Computed values

Within DFT (r2SCAN), Cd on the Ga site (Cd(Ga)) in In2GaSb3 [C2/m, No. 12] (1 out of 4) is found to have a density of states within about 0.4 eV of the Fermi level of 0.344 states/eV per atom.
Ca substituting for Sc in AlB2-type ScB2 [P6/mmm] (1 in 8) was studied in hybrid DFT (HSE06), where its density of states within about 0.4 eV of the Fermi level equals 0.219 states/eV per atom.
Within DFT (LDA), Sc2Cu2Bi [P4/mbm, No. 127] is found to have a density of states within about 0.4 eV of the Fermi level of 0.592 states/eV per atom.
A neutral Ti monovacancy (V(Ti)) in TiPd9Al2 [P4/mmm, No. 123] (48 atoms per supercell) was studied in DFT (PBEsol), where its density of states within about 0.4 eV of the Fermi level equals 0.719 states/eV per atom.
Zr5Te4 [I4/m, No. 87] was studied in WC, where its density of states within about 0.4 eV of the Fermi level equals 0.682 states/eV per atom.
Sr on the La site (Sr(La)) in La2AuIn8 [P4/mmm, No. 123] (1 out of 8) was studied in HISS, where its density of states within about 0.4 eV of the Fermi level equals 0.344 states/eV per atom.
A neutral Ba-on-Ca antisite defect (Ba(Ca)) (next to 3 Ba, 6 Ca and 3 Sr) in BaSr2Ca4 [P3m1, No. 156] (28 atoms per supercell) was studied in DFT (PBEsol), where its density of states within about 0.4 eV of the Fermi level equals 1.414 states/eV per atom.
Within LDA (VWN)+SOC, NbRh [P4/mmm, No. 123] is found to have a density of states within about 0.4 eV of the Fermi level of 0.861 states/eV per atom.
A neutral Y interstitial in Y4AlS3 [Cmmm] (32-atom cell) was studied in hybrid DFT (HSE06), where its density of states within about 0.4 eV of the Fermi level equals 0.336 states/eV per atom.
Lu on the Gd site (Lu(Gd)) in GdCd2 [P6/mmm, No. 191] (with 8.33% lutetium) was studied in PBEsol+SOC, where its density of states within about 0.4 eV of the Fermi level equals 1.373 states/eV per atom, its net spin moment of the cell equals 80.92 μB, its largest spin moment on one atom equals 6.850 μB and its largest orbital moment on one atom, in size equals 0.099 μB.
Ca4Ag3Ge [R-3m, No. 166] was studied in r2SCAN+SOC, where its density of states within about 0.4 eV of the Fermi level equals 0.420 states/eV per atom.
Ta on the Zr site (Ta(Zr)) in Zr2IrNi3Si4 [P-4m2, No. 115] (1 out of 8) was studied in SCAN+rVV10, where its density of states within about 0.4 eV of the Fermi level equals 0.354 states/eV per atom.